Calculated properties

compound, system, functional, remark, calculated band gap change of the undoped host at the same electron concentration in a jellium background [eV], "absorption-edge upshift ΔE (undoped host + jellium, same electron concentration n) [eV]", optical mass of the pristine host at the same free-electron density with compensating jellium [m0], Drude plasma frequency of the pristine host with the same electron concentration and a uniform compensating background [eV]
ZnO in the P63mc structure containing 5.9×10²⁰ zirconium impurities per cubic centimeter on 1.39% of the zinc lattice positions, "periodic array of neutral dopants, at the undoped r2SCAN lattice, no spin-orbit coupling", DFT-r2SCAN, the same calculation in HSE06 missed its lab check, -0.025, 1.335, 0.469, 1.86
InGaZnO4 in the R3m structure with 25% Sn occupancy of the In positions (dopant density 3.1×10²¹ cm⁻³), "crystal with Ga and Zn in separate layers, periodic array of neutral dopants, at the undoped r2SCAN lattice, no spin-orbit coupling", HSE06 on r²SCAN geometries, this method missed its lab check, -0.244, 1.878, 0.610, 2.63